DFT results

1. Ca1 Mg4 Zn1 (012) surface [Pmma]: DFT (PBEsol) E_surf 0.79 J/m2
2. C2 Nb2 Zr1 [R-3m]: r2SCAN meta-GGA r2SCAN electron-phonon resistivity at room temperature in the lowest-resistivity direction 16.98 μΩ-cm, ratio of the largest to the smallest principal resistivity calculated with r2SCAN 1.24, r2SCAN electron-phonon resistivity at 77 K in the Ziman approximation 1.54 μΩ-cm, r2SCAN relative temperature coefficient of the electron-phonon resistivity, d(ln ρ)/dT, at room temperature 0.459 % per K, r2SCAN Drude scattering time τ at room temperature 20.2 fs, intraband plasma energy at the r2SCAN level 3.65 eV
3. C1 La4 O3 [Cmmm]: phonons alone in r2SCAN, at 300 K electron λ_mfp (300 K, r2SCAN) 6.1 nm
4. Cu2 Ge1 S3 Te1 Zn1 [Cm]: r2SCAN meta-GGA r2SCAN-BTE κ_l ∥ a at room temperature 7.34 W m⁻¹ K⁻¹, b-axis κ_l at room temperature obtained by solving the BTE with the r²SCAN functional 5.88 W m⁻¹ K⁻¹, κ_L,c(300 K) from DFT (r2SCAN) + phonon BTE 6.63 W m⁻¹ K⁻¹, r2SCAN BTE mean free path Λ_50 at 50% thermal conductivity accumulation at room temperature 133.6 nm, mean κ_lat at room temperature with no phonon–isotope scattering (r2SCAN phonon BTE) 6.62 W m⁻¹ K⁻¹, r2SCAN four-phonon scattering fraction for heat-carrying modes at room temperature 12.5 %
5. B2 Ba2 Cd1 O6 [C2/m]: rev-vdW-DF2 total magnetic moment per atom 0.00 Bohr magnetons per atom
6. ordered CdTe0.25Se0.75 [P-43m]: AMSET without the carriers' screening of phonons (r2SCAN's bands fitted to HSE06's, with spin-orbit coupling) hole mobility at 600 K (AMSET) 14 cm² V⁻¹ s⁻¹, AMSET power factor S²σ at optimal hole doping at 600 K 9.0 μW/(cm K²), p-type Seebeck coefficient S (10¹⁹ cm⁻³, 600 K, AMSET) 399 μV K⁻¹, dimensionless figure of merit at 600 K, optimized over hole concentration, for an assumed phonon thermal conductivity 0.40, AMSET hole mobility along the second-best axis at 600 K 14 cm² V⁻¹ s⁻¹, intrinsic hole–polar-phonon scattering rate at 600 K 161.6 per ps
7. ordered ZnTe0.75Se0.25 [P-43m], temperature: 300: DFT (PBEsol) phonon contribution to the thermal conductivity along c at room temperature (Peierls–Boltzmann equation, GGA-PBEsol) 12.92 W m⁻¹ K⁻¹
8. Mn2 O8 V3 [C2/m]: derived from displacements and Berry phases for the dielectric response (r2SCAN+U) average polar-mode frequency ⟨ω⟩ 217 cm^-1
9. warwickite MgGaO(BO3), temperature: 900, bands: hse06, doping: 19: Boltzmann transport with scattering in proportion to the density of states (r2SCAN's bands fitted to HSE06's, with spin-orbit coupling) Seebeck coefficient α at 900 K for 10¹⁹ cm⁻³ electron doping with relaxation time τ ∝ 1/DOS -281 μV K⁻¹, p-type Seebeck coefficient S (10¹⁹ cm⁻³, 900 K, DOS-proportional scattering) 547 μV K⁻¹
10. Sb3 Sc4 Te1 [P63/mmc]: r2SCAN+rVV10 density 5.54 g/cc, decomposition energy (negative if stable) 1 meV atom⁻¹, cohesive energy E_c 4.68 eV atom⁻¹, D(E_F) 0.33 per eV per atom
11. BaY2NiO5 [Immm], temperature: 300, mass of: Ba, mass: 24.0: Boltzmann equation in the hybrid HSE06, with Ba's mass set to 24 phonon ⟨Γ/ω⟩ at room temperature (HSE06, BTE, modified mass for one element) 5.71 %, κ_C/(κ_P + κ_C) at room temperature (phonon BTE, HSE06, mass substitution on one element) 18.70 %, 4ph share of the total scattering rate of heat-carrying phonons at room temperature (HSE06 phonon BTE, mass substitution on one element) 13.2 %, phonon mean free path at 50% cumulative lattice thermal conductivity at room temperature (BTE, HSE06, one element's mass changed) 10.0 nm
12. YCuSi2 [Cmcm]: r2SCAN meta-GGA atomic volume 16.8 Å³ per atom
13. normal spinel magnesium indium sulfide: Boltzmann equation in r2SCAN wave-like tunneling fraction of the lattice thermal conductivity at room temperature from the Boltzmann transport equation with r2SCAN 6.00 %, lattice thermal conductivity anisotropy ratio κ_max/κ_min at room temperature (BTE, r2SCAN) 1.00, lowest directional κ_L at room temperature (r2SCAN, phonon BTE) 6.68 W m⁻¹ K⁻¹, mean relative spectral width of the phonon modes at room temperature from Boltzmann transport theory at the r²SCAN level 2.10 %, isotropic average of the lattice thermal conductivity tensor at room temperature (Boltzmann transport, r2SCAN meta-GGA) 6.68 W m⁻¹ K⁻¹, average lattice thermal conductivity at room temperature for a grain size of 20 nm (r2SCAN) 1.84 W m⁻¹ K⁻¹
14. perovskite HoVO3: Boltzmann equation in r2SCAN+U relative contribution of phonon coherences to the lattice thermal conductivity at room temperature (BTE, r2SCAN+U) 6.61 %, mean fractional phonon linewidth ⟨Γ/ω⟩ at room temperature from r²SCAN+U 1.9 %
15. Al3 V2 [P4/m], spin-orbit: if heavy: r2SCAN with the coupling to phonons Sommerfeld constant from r2SCAN with any spin-orbit coupling correction included 12.13 mJ/(mol K²)
16. Ge2 Ni3 Zr1 [Pnma]: r2SCAN meta-GGA total magnetic moment per atom 0.00 Bohr magnetons per atom